DFT results

Compound; Space group; Method; Free-carrier plasma frequency [eV]; Square root of the mean-square Fermi velocity [×10⁵ m/s]; Product of resistivity and mean free path [×10⁻¹⁶ Ω m²]; Smallest principal plasma frequency [eV]; Maximum Drude plasma frequency [eV]; Resistivity × MFP along the best axis [×10⁻¹⁶ Ω m²]
tetragonal LaNiAuAl2; #129; r2SCAN; 4.14; 4.28; 13.3; 3.09; 4.58; 10.5